monoclinic NbRuSr2O6 in P21/c, no. 14, (110) facet by r2SCAN (remark: perhaps lowered by a distortion) → surface energy 1.40 J/m²